Formula & Symmetry & System & Method & Remark & Result & observed \\
\hline
yttrium molybdenum oxide Y$_{6}$MoO$_{12}$ & R$\bar{3}$ & - & HSE & - & formation energy -3.4 eV atom⁻¹ & - \\
wurtz-kesterite Li$_{2}$ZnSnS$_{4}$ & - & - & r²SCAN & - & formation energy -1.1 eV atom⁻¹ & - \\
intermetallic Ni$_{2}$Rh$_{3}$ & C2/m & - & r²SCAN & - & density 11.16 g cm⁻³; energy relative to competing phases 33 meV/atom; cohesive energy E$_{c}$ 5.09 eV atom⁻¹; N(E$_{F}$) 1.27 per eV per atom & - \\
scandium bismuth telluride Sc$_{2}$BiTe & P$\bar{6}$m2 & - & r²SCAN+rVV10 & - & density 6.71 g cm⁻³; energy relative to competing phases -17 meV/atom; cohesive energy E$_{c}$ 4.50 eV atom⁻¹; N(E$_{F}$) 0.46 per eV per atom & - \\
ordered Mg$_{1.5}$Zn$_{0.5}$Au & P$\bar{3}$m1 & (10$\bar{1}$2)-oriented surface & r²SCAN & - & surface energy σ 0.9 J/m^2 & - \\
magnesium indium selenide Mg$_{3}$In$_{2}$Se$_{6}$ & R3 & - & r²SCAN+rVV10 & - & bulk modulus B$_{0}$ 35 GPa & - \\
triclinic RuCuGe24Si32P6 & P1 & - & r²SCANh & - & density 3.78 g cm⁻³; energy relative to competing phases 105 meV/atom & - \\
magnesium polonide & F$\bar{4}$3m & - & r²SCAN+rVV10 & - & density 5.35 g cm⁻³; energy relative to competing phases -372 meV/atom; cohesive energy E$_{c}$ 2.87 eV atom⁻¹ & MgPo (NiAs type, P63/mmc): density = 6.7 g/cm³ (calculated from lattice parameters) \\
silver tin tungsten oxide AgSn$_{8}$W$_{7}$O$_{32}$ & P1 & - & r²SCAN & - & formation energy -1.9 eV atom⁻¹ & - \\
Hf2Zr3Ti & P-6m2 & - & r²SCAN & - & volume per atom 22 Å3/atom & - \\
hexagonal molybdenum monophosphide & - & (10$\bar{1}$1)-oriented surface & r²SCAN & on the Mo side of (10−11), with the saddle 0.11 eV below the gas & E$_{a}$(NH$_{3}$(g) dissociative adsorption, r2SCAN) 0.00 eV & - \\
titanium niobium oxide TiNb$_{3}$O$_{6}$ & R$\bar{3}$ & (10$\bar{1}$1)-oriented surface & r²SCAN & - & r2SCAN energy change on adsorption of H$_{2}$ without dissociation -0.19 eV & - \\
lanthanum silver telluride La$_{5}$AgTe$_{4}$ & Immm & - & r²SCAN+rVV10 & - & volume per atom 33 Å3/atom & - \\
bcc elemental iron & - & (110)-oriented surface, slab: large & RPBE & - & COOH adsorption energy using the revised PBE functional of Hammer, Hansen and Nørskov -0.95 eV; HCOO adsorption energy using the revised PBE functional of Hammer, Hansen and Nørskov -1.31 eV; difference in adsorption energies ΔΔE_ads(COOH − HCOO) at the RPBE level 0.356 eV & - \\
eta2-CuAl & C2/m & (31-3) surface & r²SCAN & - & work function 4.7 eV & - \\
14H-carborundum & P3m1 & Be interstitial (Be$_{i}$) & r²SCAN, against HSE06's band edges & - & deepest defect energy level (above the VBM or below the CBM, whichever is closer) 0.24 eV & - \\